Calculations on gaseous PH(NEtMe)2⁺ (doublet, cation of: bis(ethylmethylamino)phosphine) with ωB97X-D3(BJ) yield a lowest Hirshfeld spin population on one ethylmethylamido ligand of 0.09 and a highest Hirshfeld spin population on one ethylmethylamido ligand of 0.45.